Simulation summary

With PBEsol, we obtain for HfZrO4 (P-4m2) (+1.6% uniaxial strain along [110], other dimensions held) a wavenumber of the lowest-lying optical phonon at the Brillouin zone centre (negative if imaginary) of 69.74 cm^-1, an average ε_∞ of 5.369 and a directionally averaged long-wavelength refractive index of 2.317.
Calculations on In2SSe (P-3m1, #164) with PET-OMAD-S+D3(BJ) (machine-learned potential) yield a wavenumber of the lowest-lying optical phonon at the Brillouin zone centre (negative if imaginary) of 23.50 cm^-1.
With LDA, we obtain for a 2D sheet of Bi2S3 a wavenumber of the lowest-lying optical phonon at the Brillouin zone centre (negative if imaginary) of 43.64 cm^-1.
With PBEsol, we obtain for C2SiSn (P3m1, #156) a wavenumber of the lowest-lying optical phonon at the Brillouin zone centre (negative if imaginary) of 82.69 cm^-1 and an average ε_∞ of 8.375.
Calculations on CaO12PbSb4 (P-31m, #162) with MACE-MPA-0 (machine-learned potential) yield a wavenumber of the lowest-lying optical phonon at the Brillouin zone centre (negative if imaginary) of 61.22 cm^-1.
Calculations on AlGaIn2O6 (P-6m2, #187) with r2SCAN yield a wavenumber of the lowest-lying optical phonon at the Brillouin zone centre (negative if imaginary) of 91.78 cm^-1.
With LDA, we obtain for Ga2PSb (P3m1) a wavenumber of the lowest-lying optical phonon at the Brillouin zone centre (negative if imaginary) of 50.70 cm^-1.
With RPBE, we obtain for Lu2ScZn9 (P-3m1, #164) a wavenumber of the lowest-lying optical phonon at the Brillouin zone centre (negative if imaginary) of 47.97 cm^-1.
Calculations on CdZnSeTe (P3m1) (+1% biaxial strain in the (0001) plane) with PET-OMat-S (machine-learned potential) yield a wavenumber of the lowest-lying optical phonon at the Brillouin zone centre (negative if imaginary) of 35.86 cm^-1.
Calculations on B6La (Pm-3m, #221) with r2SCAN yield a wavenumber of the lowest-lying optical phonon at the Brillouin zone centre (negative if imaginary) of 191.2 cm^-1.
With SevenNet-0 (machine-learned potential), we obtain for Al5GaN4As2 (P31m) a wavenumber of the lowest-lying optical phonon at the Brillouin zone centre (negative if imaginary) of 106.7 cm^-1.
With PBE+D3(BJ), we obtain for Hf2Se6Zr (P-31m, #162) (at 3 GPa) a wavenumber of the lowest-lying optical phonon at the Brillouin zone centre (negative if imaginary) of 66.04 cm^-1.
Calculations on Ni3PdGeSi3 (Pm) with PET-OMat-S (machine-learned potential) yield a wavenumber of the lowest-lying optical phonon at the Brillouin zone centre (negative if imaginary) of 119.7 cm^-1.
Calculations on 1T-HfSe2 with PBE+D3(BJ) yield a wavenumber of the lowest-lying optical phonon at the Brillouin zone centre (negative if imaginary) of 96.31 cm^-1.
With PET-OMat-S (machine-learned potential), we obtain for AlC4SiV6 (P-6m2, #187) a wavenumber of the lowest-lying optical phonon at the Brillouin zone centre (negative if imaginary) of 87.66 cm^-1.
Calculations on AgLiCl2 (R-3m) (-1% uniaxial strain along [0001]) with PBE+D3 yield a wavenumber of the lowest-lying optical phonon at the Brillouin zone centre (negative if imaginary) of 77.62 cm^-1.
With Tersoff (force field), we obtain for SiGe (P63/mmc) (+2.4% uniaxial strain along [11-20], other dimensions held) a wavenumber of the lowest-lying optical phonon at the Brillouin zone centre (negative if imaginary) of 75.55 cm^-1.
With LDA, we obtain for InS (C2/m, #12) (under biaxial strain of +2% in the (010) plane) a wavenumber of the lowest-lying optical phonon at the Brillouin zone centre (negative if imaginary) of 56.68 cm^-1.
With PET-OMat-S (machine-learned potential), we obtain for delafossite CuInO2 (R-3m) (-2% biaxial strain in the (0001) plane) a wavenumber of the lowest-lying optical phonon at the Brillouin zone centre (negative if imaginary) of 119.7 cm^-1.
Calculations on CdSSeZn (P3m1, #156) (under biaxial strain of +1% in the (0001) plane) with Stillinger-Weber (force field) yield a wavenumber of the lowest-lying optical phonon at the Brillouin zone centre (negative if imaginary) of 93.31 cm^-1.
With PBEsol, we obtain for AlB2-type MgB2 (P6/mmm) a wavenumber of the lowest-lying optical phonon at the Brillouin zone centre (negative if imaginary) of 341.2 cm^-1.
With MACE-MPA-0+D3(BJ) (machine-learned potential), we obtain for orthorhombic ZnSb (Pbca) (+2% uniaxial strain along [100]) a wavenumber of the lowest-lying optical phonon at the Brillouin zone centre (negative if imaginary) of 33.63 cm^-1.
With PET-OMAD-S (machine-learned potential), we obtain for AsCu2PPb (P4mm, #99) a wavenumber of the lowest-lying optical phonon at the Brillouin zone centre (negative if imaginary) of 49.86 cm^-1.
With SevenNet-l3i5 (machine-learned potential), we obtain for Ba3Hf2O9Zr (P4/mmm, #123) a wavenumber of the lowest-lying optical phonon at the Brillouin zone centre (negative if imaginary) of 64.11 cm^-1.